DFT results

Task: estimate the HSE06 result for Mg on Al's site in wurtzite AlN in P63mc (in its lowest form at each charge) (remark: not checked against measurements).
Answer: V_rel (q = -1, EF = VBM) 5.0 Å^3, trace of the relaxation volume tensor for q = -1, EF at the CBM -2.0 Å^3, dE_f/dε_∥ ((001) biaxial strain, tension positive, charge state -1, EF = E_VBM) -219 meV/% and linear coefficient of E_f(ε) for uniaxial stress in the [100] direction, ε > 0 in tension, charge state -1, εF at the VBM -78 meV/%

Task: estimate the HSE06 result for a fluorine interstitial next to gallium-site magnesium in alpha-GaN (charge-state-specific ground-state geometry) (remark: not checked against measurements).
Answer: relaxation volume in charge state 0 12.5 Å^3, strain derivative of the formation energy in charge state 0 under tensile biaxial strain in the (001) plane -150 meV/%, rate of change of the formation energy with uniaxial-stress tensile strain along [100], q = 0, lowest value over orientations -56 meV/% and maximum ∂E_form/∂ε over orientations, uniaxial tension along [100] with lateral relaxation, charge state 0 -41 meV/%

Q: What does HSE06 give for N on O's site next to interstitial H in monoclinic HfO2 in P21/c (in its lowest form at each charge) (remark: the pair may not be bound; not checked against measurements)?
A: The V_rel (q = -2, EF = VBM) is 5.5 Å^3, the trace of the relaxation volume tensor for q = -2, EF at the CBM is 5.4 Å^3, the dE_f/dε_∥ ((001) biaxial strain, tension positive, charge state -2, EF = E_VBM) is -158 meV/% and the linear coefficient of E_f(ε) for uniaxial stress in the [100] direction, ε > 0 in tension, charge state -2, εF at the VBM is -134 meV/%.

Task: estimate the PBEsol result for a substitutional titanium impurity in Au in Fm-3m (remark: this method missed its lab check).
Answer: relaxation volume -1.3 Å^3, rate of change of formation energy with (111) in-plane biaxial tensile strain 9 meV/% and strain derivative of the defect formation energy under uniaxial tension along [100] 1 meV/%

Q: What does r2SCAN give for B on Si's site next to interstitial Ni in diamond cubic Si in Fd-3m (in its lowest form at each charge)?
A: The V_rel (q = -1, EF = VBM) is -14.8 Å^3, the trace of the relaxation volume tensor for q = -1, EF at the CBM is -12.0 Å^3, the dE_f/dε_∥ ((001) biaxial strain, tension positive, charge state -1, EF = E_VBM) is 114 meV/%, the minimum ∂E_form/∂ε over orientations, uniaxial tension along [110] with lateral relaxation, charge state -1, Fermi level at Ev is 51 meV/% and the upper limit over orientations of the formation energy vs. tensile strain slope, uniaxial stress along [110], charge -1, Fermi energy at the valence band edge is 56 meV/%.

Q: What does RPBE give for W on Ti's site next to a vacancy of Ti in rock-salt TiN in Fm-3m (in the lowest form on its migration path) (remark: a rival form or path lies close; not checked against measurements)?
A: The relaxation volume is -2.5 Å^3.

Q: What does PBEsol give for the tin–vacancy pair in face-centered cubic Rh (most stable configuration on the diffusion path) (remark: this method missed its lab check)?
A: The relaxation volume is 0.6 Å^3.

Task: estimate the r2SCAN result for O bound to the Al vacancy in CuAl2 in I4/mcm (O adjacent to 3 Al) (remark: rough, from a coarse k-mesh).
Answer: relaxation volume 1.1 Å^3

Task: estimate the HSE06 result for W on Al's site in alpha-Al2O3 in R-3c (in its lowest form at each charge) (remark: not checked against measurements).
Answer: relaxation volume in charge state 0 9.7 Å^3

Q: What does HSE06 give for Re on Zr's site in monoclinic ZrO2 in P21/c (in its lowest form at each charge) (remark: not checked against measurements)?
A: The V_rel (q = +1, EF = VBM) is -5.7 Å^3 and the trace of the relaxation volume tensor for q = +1, EF at the CBM is -6.3 Å^3.

Q: What does HSE06 give for gallium-site manganese in cubic GaP (charge-state-specific ground-state geometry) (remark: not checked against measurements)?
A: The V_rel (q = -1, EF = VBM) is 4.1 Å^3, the trace of the relaxation volume tensor for q = -1, EF at the CBM is 7.3 Å^3, the dE_f/dε_∥ ((001) biaxial strain, tension positive, charge state -1, EF = E_VBM) is -26 meV/% and the linear coefficient of E_f(ε) for uniaxial stress in the [110] direction, ε > 0 in tension, charge state -1, εF at the VBM is -13 meV/%.

Q: What does r2SCAN give for the Te vacancy at the intrinsic stacking fault on (111) in CdTe in F-43m (charge 0)?
A: The relaxation volume far from the fault is -23.8 Å^3.

Q: What does RPBE give for Li on Ni's site in NiSi2 in Fm-3m (remark: not checked against measurements)?
A: The relaxation volume is 4.8 Å^3, the rate of change of formation energy with (001) in-plane biaxial tensile strain is -24 meV/% and the strain derivative of the defect formation energy under uniaxial tension along [100] is -7 meV/%.

Q: What does r2SCAN give for Cl bound to the Al vacancy in CoAl in Pm-3m (Cl with 8 Co and 1 Al neighbors) (remark: run without spin, though r2SCAN would give the crystal moments; rough, from a coarse k-mesh)?
A: The relaxation volume is 6.1 Å^3.

Q: What does DD-r²SCAN give for W on Hf's site next to interstitial O in HfZrO4 in Pc (an ordered alloy, in its lowest form at each charge) (remark: not checked against measurements)?
A: The relaxation volume in charge state 0 is 4.8 Å^3, the strain derivative of the formation energy in charge state 0 under tensile biaxial strain in the (001) plane is -82 meV/% and the dE_f/dε (uniaxial stress ∥ [100], tensile ε > 0, q = 0) is -67 meV/%.

Task: estimate the PBEsol result for a hydrogen interstitial in fcc Ag (most stable configuration on the diffusion path) (remark: a rival form or path lies close; this method missed its lab check).
Answer: relaxation volume 2.8 Å^3